{"compound": "zincblende GaAs", "space_group": "F4̄3m, No. 216", "system": "(Se_As + O_As) complex, charge +1, spin 1/2, about Cs symmetry, nucleus: As with 4 Ga at 2.44 to 2.46 Å, 2.46 Å from the atom with the most spin, mean of 2 alike", "method": "PBEsol on HSE06 geometries", "remark": "this charge is never the stable one; the isotropic part lacks core polarization; in a test radical the isotropic part was over 25% off the all-electron value", "⁷⁵As isotropic hyperfine coupling constant a_iso [MHz]": 88.3, "axial hyperfine interaction parameter b for ⁷⁵As (where A∥ = a + 2b) [MHz]": 24.1}